First-principles data

r²SCAN+rVV10 predicts that cluster of 6 Mo atoms on Pt(111) (lowest heaped or upright form) (remark: the program warned about an electronic state) has a r$_{min}$(Mo-Mo) within the cluster of 2.42 Å, a distance to the nearest surface Pt atom of 2.52 Å, a net Bader charge of the cluster of 2.68 e, a cluster net spin magnetic moment from Hirshfeld analysis of 0.0 Bohr magnetons and an E$_{adh}$, frozen free-cluster reference (positive = bound) of 17.04 eV. ωB97M-V//ωB97X-D3(BJ) predicts that gaseous WF3(NH2) (name: amidotrifluorotungsten) has a singlet–triplet splitting ΔE$_{ST}$ (triplet minus singlet, no ZPE) of 0.29 eV. B2GP-PLYP-D3(BJ)//ωB97X-D3(BJ) gives gaseous RuCl(OH)⁺ (quartet, cation of: chloro(hydroxo)ruthenium) a ΔE$_{elec}$(sextet − quartet) of 0.31 eV. RPBE on rescaled r²SCAN geometries predicts that a free-standing 1.98 nm thick (110) film of CuAl$_{2}$ (I4/mcm) (19 atomic layers, both faces Al-terminated and cut 0.77 Å above the next Cu layer, 300 K, current along [1-1-1]) (remark: not checked against measurements) has a width-normalised Sharvin conductance G$_{Sh}$/W of 23.3 G₀/nm, a Sharvin conductance per unit area of 0.896 ×10¹⁵ S/m², a ballistic conductance per unit area relative to bulk of 0.922 and a CRTA conductivity divided by the bulk value at identical τ of 0.775. r²SCAN predicts that the hcp Ru(0001) / Mo-terminated W5Si3-type Mo5Si3(110) junction (listed from the bottom up, matched at 16:3 surface cells, strained by up to 1.3%, each crystal's close-packed rows turned from the last one's by 9°) (remark: an idealized interface; a lower structure may exist) has a Ru–Mo$_{5}$Si$_{3}$ interlayer spacing (Ru bottom, Mo$_{5}$Si$_{3}$ top) of 0.24 Å, a shortest Ru–Si bond across the interface of lower Ru and upper Mo$_{5}$Si$_{3}$ of 2.31 Å and a shortest Ru–Mo bond across the interface of lower Ru and upper Mo$_{5}$Si$_{3}$ of 2.58 Å. RPBE on rescaled rev-vdW-DF2 geometries predicts that C migration at Pd(111) (toward the bulk) (1.7 C atoms/nm², from its most stable site on the surface to that up to 2.15 Å deep) has an overall classical barrier height (ZPE excluded) of 0.19 eV. harmonic transition-state theory on RPBE//rev-vdW-DF2 gives CH$_{3}$OH* dissociation into CH$_{3}$* and OH* on Ir(111) a log10 of the forward rate constant in s⁻¹ at 200 °C of -9.9, a log10 of the forward rate constant in s⁻¹ at 300 °C of -5.8, a log10 of the forward rate constant in s⁻¹ at 400 °C of -3.0, a lg(k$_{rev}$/s⁻¹) at 300 °C, site-normalised, unit coverages of -5.8 and a log10 of the reactive sticking coefficient at 300 °C of -22.4. r²SCAN-D4//ωB97X-D3(BJ) predicts that the gas-phase dissociative electron attachment e⁻ + Ta(allyl)Cl4 → TaCl4⁻ + allyl (remark: not checked against measurements; a ground state's spin is unsure) has a thermodynamic energy threshold E$_{thr}$ at 0 K of 0.04 eV. r²SCAN + spin-orbit coupling + a Boltzmann size-effect model gives Re2C (P63/mmc) (averaged over orientations, single crystal with fully diffuse surfaces) (remark: not checked against measurements; its bulk resistivity comes from a calculation that missed its lab check) a 295 K resistivity of a square nanowire, 5 nm × 5 nm cross-section of 35.5 micro-ohm cm, a 295 K resistivity of a square nanowire, 10 nm × 10 nm cross-section of 22.1 micro-ohm cm, a 295 K resistivity of a square nanowire, 20 nm × 20 nm cross-section of 15.4 micro-ohm cm and a 295 K resistivity of a square nanowire, 50 nm × 50 nm cross-section of 11.4 micro-ohm cm. r²SCAN gives interstitial C at the (101) twin boundary in C54 TiSi2 (one solute atom per 0.80 nm², with a the shortest axis and c the longest) (remark: not checked against measurements; the host has moments that may be an artifact) a solute-induced change in the work of separation per solute atom in the Rice-Wang model, lowest-energy site on either fracture surface (negative = embrittling) of -1.26 eV, a change in work of separation per area, solute in the most favourable surface site on either side of the fracture of -0.25 J/m^2 and a free-surface segregation energy ΔE$_{seg}$^FS in TiSi$_{2}$, relative to the solute on an interstitial bulk site, for the most stable site on either fracture surface (negative = segregation favored) of -2.31 eV. HSE gives a $\mathrm{V_{Si}}$-$\mathrm{Li_{i}}$ pair in Si (charge +1, spin 1, about Cs symmetry, nucleus: Si with 3 Si at 2.31 to 2.35 Å and 1 Li at 2.46 Å, with the most spin, mean of 2 alike) a local spin population from Voronoi analysis of 0.380 electrons, a s-projected spin magnetization within the atom's PAW sphere of 0.013 electrons, a l = 1 component of the spin population in the atom's PAW sphere of 0.155 electrons and a d contribution to the site's PAW-sphere spin magnetisation of 0.002 electrons. scalar-relativistic CCSD(T) gives a two-atom system of uncharged Mn and Ag in free space (lowest electronic state found, classical scattering by the repulsive part of the potential, by centre-of-mass energy) (remark: not checked against measurements) a diffusion cross section at 100 eV of 4.13 Å², a diffusion cross section at 300 eV of 2.52 Å², a diffusion cross section at 1000 eV of 1.39 Å² and a diffusion cross section at 3000 eV of 0.745 Å². r²SCAN+rVV10//rev-vdW-DF2 predicts that SiClI$_{3}$(ads) → SiI$_{3}$(ads) + Cl(ads) on Si-terminated PtSi(011) (axes b < a < c) (remark: not checked against measurements; a pose with a barely broken bond is lower) has a ΔE$_{rxn}$ (species adsorbed separately) of -1.84 eV. r²SCAN-D4//ωB97X-D3(BJ) gives electron-impact ion-pair formation from gas-phase SnHBr$_{2}$ giving SnBr$_{2}$⁺ and H⁻ (remark: not checked against measurements) a thermodynamic energy threshold E$_{thr}$ at 0 K of 9.87 eV. binary-encounter-Bethe (BEB) theory on Hartree-Fock orbitals with an ωB97M-V threshold gives gaseous WOBr4 (name: tetrabromooxotungsten) (remark: not checked against measurements; Hartree-Fock's electronic state may differ from DFT's) a σ$_{ion}$ (total, electron impact, 100 eV) of 18.7 Å², a σ$_{ion}$ (total, electron impact, 200 eV) of 14.4 Å², a σ$_{ion}$ (total, electron impact, 500 eV) of 8.33 Å² and a σ$_{ion}$ (total, electron impact, 1000 eV) of 5.02 Å². HSE06-D3(BJ)//r²SCAN+rVV10 gives the reaction Si-H* + MoCl5 → Si-MoCl4* + HCl on α-cristobalite SiO2(101) with 4.9 Si-H per nm² (1.63 nm² cell) (remark: not checked against measurements) an adsorbed-product state energy with respect to the isolated reactants of -0.20 eV, an overall reaction energy, separated reactants to separated products of 0.09 eV and a desorption energy of the gaseous by-product of 0.30 eV. GGA-PBEsol predicts that the open step along [1-100] on the (0001) surface of Ru (P6$_{3}$/mmc) (unreconstructed, one layer high, from the vicinal (1 1 -2 14) surface with terraces 9.4 Å wide, mean of two alternating steps) (remark: such dipoles came out smaller than the few measured ones) has a dipole moment per step-edge period μ$_{step}$ (positive for a work function decrease) of 0.394 D. HISS gives V_O in a-InGaZnO$_{4}$ (64 sampled sites that can trap electrons, Fermi level at the conduction band minimum) (remark: a learned potential made the glass; not checked against measurements) a fraction of sites with stable charge state 0 of 69 % and a fraction of sites with stable charge state +2 of 31 %. r²SCAN-D4/SMD//B3LYP-D4 with 12 explicit outer waters gives the ionization of [Co(HO$_{2}$)(H$_{2}$O)$_{5}$]²⁺ in water to H⁺ and the conjugate base [Co(O$_{2}$)(H$_{2}$O)$_{5}$]⁺ (ligand, in any protonation state: peroxide) (remark: the same calculation in ωB97M-V/SMD missed its lab check; the method's mean absolute error on like measurements is 2.6 log units; a ligand is largely a radical, so the oxidation state is only formal) an acid dissociation exponent at 25 °C of -2.6. ωB97X-D3(BJ) predicts that gaseous NbF5 (name: niobium pentafluoride) has a min. Nb-F distance (centre to ligand) of 1.834 Å, a largest Nb–F separation between centre and ligand of 1.867 Å, a smallest ∠(F–Nb–F) of 90 ° and a largest F–Nb–F bond angle of 180 °. RPBE ΔSCF on r²SCAN+rVV10 geometries predicts that an N atom (in NH; bonded to H, and to 3 W of the surface) of reacted NH2 (split into NH (on W) and H (on W)) on bare W(110) surface (coverage 0.88 per nm²) (remark: not checked against measurements; other products may be lower) has a N 1s binding energy shift relative to N bonded to 3 H in gas-phase NH$_{3}$, with the work function of the adsorbate-free surface added of -3.32 eV. ωB97X-D3(BJ) predicts that gaseous HfF4(PH3) (name: tetrafluoro(phosphine)hafnium) has a Hirshfeld charge on Hf of 0.87 e, a per-atom F Hirshfeld charge of -0.28 e and a net charge on coordinated phosphine from Hirshfeld population analysis of 0.26 e. B2GP-PLYP-D3(BJ)//ωB97X-D3(BJ) predicts that the gas-phase dissociative ionization e⁻ + AlEtCl → AlCl⁺ + C2H5 + 2 e⁻ (remark: not checked against measurements) has a thermodynamic energy threshold E$_{thr}$ at 0 K of 10.36 eV. r²SCAN ΔSCF on r²SCAN+rVV10 geometries gives a C atom (bonded to 2 H and 2 C) of intact adsorbed EtCOOH on clean (010) face of orthorhombic NiSi (Pnma, shortest axis b) (coverage 0.89 per nm²) (remark: its lab check passed, but had no case like this; the thin slab distorts; the surface is metastable, as it has a lower form; at best metastable, as a reacted form is lower; a bond of the surface opens) a C 1s binding energy (referenced to the Fermi level, calibrated to one measured line) of 284.72 eV.